First-principles data

Crystal & Symmetry & Case & Method & Remark & Result \\
\hline
MgSnN2 & R3m & - & GGA-PBEsol & - & Hill-averaged shear modulus G$_H$ 54.36 GPa; E$_{Hill}$ 142.1 GPa; second-order elastic constant C$_{11}$ 225.3 GPa; second-order elastic constant C$_{12}$ 90.07 GPa; second-order elastic constant C$_{13}$ 60.44 GPa; second-order elastic constant C$_{33}$ 230.5 GPa \\
InGa$_5$As$_5$Sb & #156 & - & MACE-MPA-0 (machine-learned potential) & - & second-order elastic constant C$_{44}$ 22.76 GPa; Voigt-Reuss-Hill Poisson ratio ν$_{VRH}$ 0.287; empirically estimated Vickers hardness 4.014 GPa; v$_L$ (polycrystal) 4.153 km/s; polycrystalline shear wave velocity 2.272 km/s; elastic Debye temperature θ$_D$ 255.3 K \\
Hf4Zr2C3N3 & Cm & - & r²SCAN & - & DOS within ~0.4 eV of E$_F$ 0.217 states/eV per atom \\
HfFeSe & #216 & uniaxial strain ε = +1.2% along [111] & LDA & - & DOS at E$_F$ 0.113 states/eV per atom \\
Ni$_3$SeO$_6$ & #146 & - & HSEsol & not the ground state & highest spin moment of any atom 1.692 Bohr magnetons \\
Ta$_2$NbSi$_6$ & #21 & - & rSCAN & - & V/N 14.5 Å³ per atom \\
half-Heusler ZrCoBi & - & - & PET-OMAD-S (machine-learned potential) & - & lowest optical-branch frequency at the BZ center (negative for an imaginary mode) 178.1 cm-1 \\
Nb$_2$CN & #227 & - & vdW-DF-cx & doubtful: it includes the strain energy of another functional's geometry & energy difference ΔE with respect to the R$\bar{3}$m ordered configuration 4.393 meV/atom \\
Nb$_5$CN$_4$ & #166 & - & PET-MAD-S 1.6 (machine-learned potential) & - & second-order elastic constant C$_{44}$ 144.4 GPa; Voigt-Reuss-Hill Poisson ratio ν$_{VRH}$ 0.352; v$_L$ (polycrystal) 6.970 km/s; polycrystalline shear wave velocity 3.330 km/s; elastic Debye temperature θ$_D$ 501.6 K \\
GeSiCSn & #156 & - & LDA & - & DOS within ~0.2 eV of E$_F$ 0.077 states/eV per atom \\
GdRu$_2$ & #227 & (001) biaxial strain, ε = -1.2% & WC & - & DOS within ~0.2 eV of E$_F$ 1.028 states/eV per atom; spin polarization P close to the Fermi level 20.43 %; highest spin moment of any atom 6.972 Bohr magnetons \\
InBSb$_2$ & #115 & uniaxial strain ε = +1.5% along [001] & PET-OMat-S (machine-learned potential) & - & strain-induced change in total energy 0.546 meV/atom; axial stress under uniaxial loading (tensile positive) 0.581 GPa \\